* InGaZnO4 with an amorphous structure, Zn atom (neighbours O at 1.95, 1.95, 1.98 and 2.00 Å; nearest metal Zn at 2.93 Å; 4.25 Å from the defect) at an O vacancy (charge +1; the missing O was bonded to 2 Ga and 2 Zn; nearest metals Ga at 1.6 Å, Zn at 1.9 Å, Zn at 2.4 Å, Ga at 2.4 Å and Zn at 3.5 Å): r²SCAN (remark: not checked against measurements; a learned potential made the glass; the isotropic part lacks core polarization; this form is never the stable one in HSE06) isotropic ⁶⁷Zn hyperfine coupling constant 10.3 MHz, ⁶⁷Zn hyperfine principal value (smallest in magnitude) 8.9 MHz, principal value of A(⁶⁷Zn) with the second-largest magnitude 9.6 MHz, ⁶⁷Zn HFC tensor principal value of greatest magnitude 12.4 MHz